| crystal | symmetry | case | theory | remark | bulk modulus [GPa] | observed |
|---|---|---|---|---|---|---|
| ordered Zr$_{0.5}$Hf$_{0.5}$C | P4/mmm | - | PET-OMat-S (machine-learned potential) | - | 229 | - |
| NaCl-type RbCl | - | - | PBE+D3 | - | 13 | bulk modulus 15.6 GPa (NaCl structure, 298 K, adiabatic) |
| TiNbCo$_3$Al$_3$ | R$\bar{3}$m | - | MACE-MPA-0 (machine-learned potential) | - | 140 | - |
| TlGaAlP$_3$ | Imm2 | - | PET-MAD-S 1.6 (machine-learned potential) | - | 73 | - |
| ZrSiN$_2$O | Cc | - | SevenNet-0+D3(BJ) (machine-learned potential) | - | 116 | - |
| Y$_4$Bi$_2$NbSbSe$_{14}$ | C2/m | - | SevenNet-0 (machine-learned potential) | - | 51 | - |
| monteponite (CdO) | - | - | GGA-PBE | doubtful | 127 | bulk modulus 148 GPa (monteponite, isothermal) |
| ordered Ba0.5Sr0.5HfO3 | No. 225 | - | SevenNet-l3i5 (machine-learned potential) | - | 161 | - |
| Cr | Im$\bar{3}$m | - | GGA-PBEsol | - | 285 | bulk modulus 160.2 GPa |
| Ga$_4$TeSe$_2$S | P3m1 | - | PET-OMat-S+D3(BJ) (machine-learned potential) | - | 30 | - |
| In$_3$La | P4/mmm | on the lattice of Li3La | GGA-PBE | - | 55 | - |
| Sr$_2$ZrTiO$_6$ | Amm2 | started as Amm2 | r2SCAN meta-GGA | - | 143 | - |
| Li$_3$Ag | I4/mmm | - | GGA-PBEsol | - | 29 | - |
| Fe$_3$Co$_2$Pd | P$\bar{3}$m1 | - | SevenNet-0 (machine-learned potential) | - | 144 | - |
| Mg$_2$BiSb$_3$O$_{12}$ | Cmm2 | - | GGA-PBEsol | - | 162 | - |
| Sc$_4$AlGaN$_6$ | C2/m | - | GGA-PBE | - | 206 | - |
| HfZrW$_2$Mo$_2$ | Imm2 | - | vdW-DF-C09 | - | 223 | - |
| In2GaSb2Bi | Imm2 | - | MACE-MPA-0 (machine-learned potential) | - | 40 | - |
| Ru2O3 | R-3c | - | PET-OMat-S (machine-learned potential) | - | 218 | - |
| AgBi$_3$ | Pm$\bar{3}$m | - | MACE-MPA-0 (machine-learned potential) | - | 46 | - |
| ordered MoS$_{1.75}$Se$_{0.25}$ | Cm | - | MACE-MPA-0+D3(BJ) (machine-learned potential) | - | 82 | - |
| L12 VPt$_3$ | - | - | DFT-LDA | - | 294 | - |
| HfNbAl$_6$ | C2/m | - | PET-OMat-S (machine-learned potential) | - | 115 | - |
| PNbS5 | Pm | - | PET-MAD-S 1.6 (machine-learned potential) | doubtful: it relaxed to a cell whose proportions differ from the given one's by over 8% | 11 | - |